Calculated properties

Compound  Symmetry  Case  Functional  Remark  Result
Ag2 Bi1 P1 Sr2  P3m1, trigonal  -  PBEsol  -  volume 25.8 Å³ per atom
ordered Cs₀.₅Rb₁.₅KBi  P3m1, trigonal  neutral Cs_K defect (next to 3 Bi, 3 Cs and 3 Rb), periodic cell with 32 atoms  vdW-DF-cx  -  calculated gap between filled and empty levels 0.000 eV
ordered Mo₀.₅W₂.₅Al₄  Cmmm, orthorhombic  -  MS-PBEl  doubtful: it includes the strain energy of another functional's geometry  energy of mixing from W3Al4 and Mo3Al4 in the I4/mmm structure -5.723 meV/atom
ordered In₀.₁₂₅Al₀.₁₂₅Ga₀.₇₅Sb  Fmm2, orthorhombic  far configuration  HSE06  -  calculated widest gap near the Fermi level 0.781 eV; calculated gap between filled and empty levels 0.781 eV; interaction energy of the pair (negative for attraction) 0.000 eV
As1 Bi1 Ni4 Sb2 Zr3  I222, orthorhombic  -  GAM  -  energy of formation -0.24 eV per atom
Co2 Mg3 Y2  Cmmm, orthorhombic  neutral Y_Co defect, periodic cell with 35 atoms  PBEsol  -  density of states within about 0.4 eV of the Fermi level 0.803 states/eV per atom; spin polarisation near the Fermi level -4.98 %; net spin moment of the cell 1.257 μB; largest spin moment on one atom 0.382 μB
(101)-oriented Ge2 Ni2 Sr1 surface  I4/mmm, tetragonal  15.3 Å slab  rVV10  -  density of states within about 0.2 eV of the Fermi level 0.544 states/eV per atom
Ti2Rh  I4/mmm  Zn substituting for Rh, 1 in 9  r²SCAN  -  lattice constant a 3.053 Å; lattice constant c 9.843 Å; mean distance from the doped site to its 8 nearest neighbours 2.691 Å; change in volume per atom 0.591 %